Simulation summary

* beta-silicon nitride, S replacing N, 3-fold Si-coordinated N site, mean distance 1.74 Å, total magnetic moment 0 μB for q = -1 and 1 μB for q = -2, metastable configuration for q = -1: DD-r²SCAN (remark: it has rearranged away from the named sites; one charge is never the lowest (negative U)) mass-weighted displacement ΔQ between the charge states (-1/-2) 3.74 amu^½ Å, largest displacement of an atom between the charge states (-1/-2) 0.49 Å
* interstitial hydrogen close to the interface of a-HfO2 on 1L MoS2, 0.3 Å into the monolayer MoS2 from interface 1, bonded to 1 O at charge +1, bonded to 1 Hf at charge -1: HSE06+D3(BJ) (remark: one site in one model; a metastable level; its depth differs with its charge; this method missed its lab check; includes rebonding) mass-weighted displacement ΔQ between the charge states (0/-1) 13.4 amu^½ Å
* diamond-cubic Ge (Fd-3m), Hg on Ge's site, net spin 2 μB at charge 0 and 1 μB at charge -1: r2SCAN (remark: the spin is unsure; less sure for a partly filled level; depends on the cell's size) mass-weighted displacement ΔQ between the charge states (0/-1) 1.00 amu^½ Å, largest displacement of an atom between the charge states (0/-1) 0.03 Å
* baddeleyite (zirconium dioxide), Rh replacing Zr, total magnetic moment 3 μB for q = +2 and 2 μB for q = +1: HSE06 (remark: the same atoms are lower as another defect) mass-weighted displacement ΔQ between the charge states (+2/+1) 2.46 amu^½ Å, largest displacement of an atom between the charge states (+2/+1) 0.13 Å
* monoclinic gallium(III) oxide, vacant Ga site, on Ga bonded to 4 O at 1.84 Å on average, magnetization 3 μB per cell at charge +2 and 2 μB per cell at charge +1: DD-r²SCAN (remark: the same atoms are lower as another defect; the spin is unsure) mass-weighted displacement ΔQ between the charge states (+2/+1) 2.91 amu^½ Å, largest displacement of an atom between the charge states (+2/+1) 0.20 Å
* diamond cubic Si (Fd-3m), C on Si's site next to Zn on Si's site, net spin 1 μB at charge -1 and 0 μB at charge -2: HISS mass-weighted displacement ΔQ between the charge states (-1/-2) 1.65 amu^½ Å, largest displacement of an atom between the charge states (-1/-2) 0.13 Å
* monoclinic HfO2 (P21/c), interstitial B, net spin 0 μB at charge -1 and 1 μB at charge -2: r2SCAN (remark: one charge is never the lowest (negative U)) mass-weighted displacement ΔQ between the charge states (-1/-2) 3.49 amu^½ Å, largest displacement of an atom between the charge states (-1/-2) 0.42 Å
* IGZO (P2/m, monoclinic), vacant O site, cation-ordered model, O sublattice site surrounded by 1 Ga + 3 In at 2.15 Å on average, spin moment 0 μB at charge +2 and 1 μB at charge +1, higher-energy local minimum at charge +1: DD-r²SCAN (remark: one charge is never the lowest (negative U)) mass-weighted displacement ΔQ between the charge states (+2/+1) 3.83 amu^½ Å, largest displacement of an atom between the charge states (+2/+1) 0.27 Å
* zircon-type hafnium silicate, vacant O site, total magnetic moment 1 μB for q = -1 and 0 μB for q = -2: HISS (remark: one charge is never the lowest (negative U); the spin is unsure) mass-weighted displacement ΔQ between the charge states (-1/-2) 3.42 amu^½ Å, largest displacement of an atom between the charge states (-1/-2) 0.23 Å
* O vacancy in the vicinity of the a-InGaZnO4/a-SiO2 interface, z = 4.3 Å into a-SiO2 (z = 0 at interface 2), bonding neighbors: 2 Si: HSE06 (remark: one site in one model; a metastable level; not converged with the cell's size; this method missed its lab check; includes rebonding) mass-weighted displacement ΔQ between the charge states (+1/0) 19.3 amu^½ Å
* wurtzite gallium nitride, Ga antisite on the N site, total magnetic moment 2 μB for q = +2 and 3 μB for q = +1: r2SCAN mass-weighted displacement ΔQ between the charge states (+2/+1) 2.26 amu^½ Å, largest displacement of an atom between the charge states (+2/+1) 0.21 Å
* alpha-quartz silica (P3_221, trigonal), O–H complex (O_i–H_i), net spin moment: 1 μB for charge 0, 0 μB for charge -1, metastable defect configuration for charge 0: HISS mass-weighted displacement ΔQ between the charge states (0/-1) 12.81 amu^½ Å, largest displacement of an atom between the charge states (0/-1) 2.24 Å
* zinc-blende SiGe (F-43m, cubic), Ni replacing Si, chemically ordered alloy, total spin moment of 2 μ_B in the 0 charge state and 1 μ_B in the -1 charge state: HISS (remark: the same atoms are lower as another defect; the spin is unsure) mass-weighted displacement ΔQ between the charge states (0/-1) 3.86 amu^½ Å, largest displacement of an atom between the charge states (0/-1) 0.19 Å
* zinc-blende indium phosphide (F-43m, cubic), vacant P site, total magnetic moment 1 μB for q = +2 and 0 μB for q = +1: HISS (remark: one charge is never the lowest (negative U)) mass-weighted displacement ΔQ between the charge states (+2/+1) 10.85 amu^½ Å, largest displacement of an atom between the charge states (+2/+1) 0.67 Å
* 2H-aluminum nitride, vacant N site, total magnetic moment 0 μB for q = -1 and 1 μB for q = -2: HSE06 (remark: the spin is unsure) mass-weighted displacement ΔQ between the charge states (-1/-2) 2.93 amu^½ Å, largest displacement of an atom between the charge states (-1/-2) 0.29 Å
* N vacancy near the interface of SiO2 on the polar faces of GaN, 3.9 Å into GaN from interface 1, Ga-face GaN (0001) / SiO2, 4-fold Ga coordination: HSE06 (remark: one site in one model; not converged with the cell's size; this method missed its lab check) mass-weighted displacement ΔQ between the charge states (+3/+1) 7.9 amu^½ Å
* zinc-blende GaP (F-43m), Tc on Ga's site, net spin 1 μB at charge +1 and 0 μB at charge 0: HISS mass-weighted displacement ΔQ between the charge states (+1/0) 1.03 amu^½ Å, largest displacement of an atom between the charge states (+1/0) 0.03 Å
* cubic gallium arsenide, vacant As site, total magnetic moment 1 μB for q = 0 and 0 μB for q = -1: HISS (remark: one charge is never the lowest (negative U)) mass-weighted displacement ΔQ between the charge states (0/-1) 10.94 amu^½ Å, largest displacement of an atom between the charge states (0/-1) 0.95 Å
* 4H-silicon carbide (P6_3mc, hexagonal), Be replacing Si, hexagonal Si site, spin moment 1 μB in charge state -1 and 0 μB in charge state -2: DD-r²SCAN mass-weighted displacement ΔQ between the charge states (-1/-2) 1.20 amu^½ Å, largest displacement of an atom between the charge states (-1/-2) 0.26 Å
* corundum (aluminum oxide), Se replacing O, total magnetic moment 0 μB for q = +2 and 1 μB for q = +1: DD-r²SCAN (remark: one charge is never the lowest (negative U)) mass-weighted displacement ΔQ between the charge states (+2/+1) 7.79 amu^½ Å, largest displacement of an atom between the charge states (+2/+1) 0.80 Å
* hexagonal lanthana, vacant O site, 6-fold La-coordinated O site, mean distance 2.73 Å, total magnetic moment 0 μB for q = +2 and 1 μB for q = +1, metastable configuration for q = +2: HISS mass-weighted displacement ΔQ between the charge states (+2/+1) 3.90 amu^½ Å, largest displacement of an atom between the charge states (+2/+1) 0.21 Å
* C (Fd-3m), As on C's site, net spin 0 μB at charge +1 and 1 μB at charge 0: HSE06 mass-weighted displacement ΔQ between the charge states (+1/0) 0.65 amu^½ Å, largest displacement of an atom between the charge states (+1/0) 0.07 Å
* HfZrO4 (Pc), Mn on Hf's site, net spin 4 μB at charge -1 and 5 μB at charge -2: DD-r²SCAN mass-weighted displacement ΔQ between the charge states (-1/-2) 2.77 amu^½ Å, largest displacement of an atom between the charge states (-1/-2) 0.21 Å